Calculated properties

We ran PBE on Y2ZrSiO7 in Cm, #8 (remark: doubtful) and found that its hole mass (harmonic mean over directions) is 5.158 m_e.
When Li4SrN2 in I4_1/amd, #141 ((001) plane strained biaxially by -1.5%, remaining dimensions unchanged) is calculated with PBEsol+D3(BJ), the hole mass (harmonic mean over directions) is 4.059 m_e.
When Cd2As3I in C2/c, #15 ((001) biaxial strain, ε = +1.5%) is calculated with PBEsol, the hole mass (harmonic mean over directions) is 0.475 m_e, the energy relative to the unstrained cell is 3.332 meV/atom and the mean in-plane stress, positive in tension is 1.326 GPa.
When Ge3Si3N8 in Pm, #6 ((001) plane strained biaxially by -3%, remaining dimensions unchanged) is calculated with PBE+D3(BJ) (remark: doubtful), the hole mass (harmonic mean over directions) is 8.890 m_e.
When Pb2HfTiO6 in Pmm2, #25 is calculated with PBE+U (remark: doubtful), the hole mass (harmonic mean over directions) is 0.571 m_e.
We ran LDA on ScInAlN3 in Imm2, #44 and found that its hole mass (harmonic mean over directions) is 0.496 m_e.
When aluminium titanate (Al2TiO5) in Cmc2_1, #36 (+3% strain along the [010] axis, no transverse cell relaxation) is calculated with PBEsol (remark: doubtful), the hole mass (harmonic mean over directions) is 1.201 m_e and the energy relative to the unstrained cell is 9.006 meV/atom.
When SnPtS4 in P-3m1, #164 is calculated with LDA, the hole mass (harmonic mean over directions) is 1.295 m_e.
We ran PBEsol on Al4PAs2Sb in Pm, #6 (+0.8% uniaxial deformation along [001]) (remark: doubtful) and found that its hole mass (harmonic mean over directions) is 0.366 m_e.
When Li4SiGeO6 in Cm, #8 (+2.4% uniaxial deformation along [001]) is calculated with vdW-DF2, the hole mass (harmonic mean over directions) is 3.266 m_e, the energy relative to the unstrained cell is 2.169 meV/atom and the uniaxial stress, positive in tension is 2.681 GPa.
When YInAlGaO6 in R3, #146 ((0001) biaxial strain, ε = -0.5%) is calculated with PBEsol, the hole mass (harmonic mean over directions) is 2.307 m_e, the energy relative to the unstrained cell is 0.720 meV/atom and the mean in-plane stress, positive in tension is -2.137 GPa.
When Sn2BiTaO6 in Pmm2, #25 is calculated with PBEsol (remark: doubtful), the hole mass (harmonic mean over directions) is 1.309 m_e.
We ran PBEsol on γ-yttrium pyrosilicate ((001) biaxial strain, ε = -0.75%) and found that its hole mass (harmonic mean over directions) is 2.168 m_e, its energy relative to the unstrained cell is 1.092 meV/atom and its mean in-plane stress, positive in tension is -1.745 GPa.
When GaScN2 in P3m1 (on the lattice of GaAlN2) is calculated with PBEsol (remark: doubtful), the hole mass (harmonic mean over directions) is 3.939 m_e.
When Ag2ClF in P4/mmm, #123 is calculated with r2SCAN+rVV10, the hole mass (harmonic mean over directions) is 0.614 m_e.
We ran LDA on Ge5Si3 in R3m, #160 ((0001) biaxial strain, ε = +1.5%) (remark: doubtful: the gap is so narrow that the bands may be inverted) and found that its hole mass (harmonic mean over directions) is 0.116 m_e.
We ran PBEsol on GeSi3O8 in P312, #149 (remark: doubtful) and found that its hole mass (harmonic mean over directions) is 2.134 m_e.
When LaScAl2O6 in P4/mmm, #123 is calculated with r2SCAN+D3(BJ)-ATM, the hole mass (harmonic mean over directions) is 0.855 m_e.
We ran LDA on orthorhombic tantalum(V) nitride ((001) biaxial strain, ε = -1.2%) and found that its hole mass (harmonic mean over directions) is 0.513 m_e.
We ran vdW-DF-cx on monoclinic LiYO2 ((001) plane strained biaxially by +2.4%, remaining dimensions unchanged) (remark: doubtful) and found that its hole mass (harmonic mean over directions) is 1.517 m_e.
We ran r2SCAN on rock-salt strontium sulphide (under 3 GPa) and found that its hole mass (harmonic mean over directions) is 0.538 m_e and its melting point is 3161 K. In experiments on SrS (cubic, Fm-3m) at ambient pressure, the melting point is 2226 °C, or 2499 K.
When pyrite-type CdSe2 in Pa-3 (+2% biaxial strain in the (001) plane) is calculated with PBE, the hole mass (harmonic mean over directions) is 0.420 m_e.
When LaBiAl2O6 in R32, #155 (+1.12% shear, axes [1-100] and [0001]) is calculated with PBEsol (remark: doubtful: the cells may differ in a second way, such as a distortion that only some of them made, so their differences needn't come from the stated change), the hole mass (harmonic mean over directions) is 1.496 m_e, the energy relative to the unstrained cell is -0.366 meV/atom and the shear stress is 0.648 GPa.
We ran PBE+D3 on SnGeSi2O8 in P3, #143 ((0001) biaxial strain, ε = +1.6%) and found that its hole mass (harmonic mean over directions) is 2.370 m_e, its energy relative to the unstrained cell is 1.749 meV/atom and its mean in-plane stress, positive in tension is 0.959 GPa.
We ran PBE on zinc metasilicate (ZnSiO3) in R32, #155 (remark: doubtful) and found that its hole mass (harmonic mean over directions) is 1.335 m_e.
We ran mBJ on lithium hafnate (Li2HfO3) in C2/c, #15 (remark: doubtful) and found that its hole mass (harmonic mean over directions) is 1.797 m_e.
When silicon dioxide (SiO2) in C2/c, #15 (-1.5% uniaxial deformation along [100]) is calculated with PBEsol (remark: doubtful), the hole mass (harmonic mean over directions) is 2.079 m_e.
When Hf3ZrO8 in Pmm2, #25 is calculated with PBEsol (remark: doubtful), the hole mass (harmonic mean over directions) is 1.250 m_e.
We ran LDA on Al4P3As in Amm2, #38 (+2.4% strain along the [010] axis, no transverse cell relaxation) and found that its hole mass (harmonic mean over directions) is 0.302 m_e.
When ruthenium(VIII) oxide (RuO4) in C2/c, #15 is calculated with r2SCAN+rVV10 (remark: doubtful), the hole mass (harmonic mean over directions) is 2.289 m_e.
When W3MoO12 in I4mm is calculated with rev-vdW-DF2 (remark: doubtful), the hole mass (harmonic mean over directions) is 1.601 m_e.
When In3Ga2AlP6 in Cm, #8 is calculated with r2SCAN+D3(BJ), the hole mass (harmonic mean over directions) is 0.235 m_e.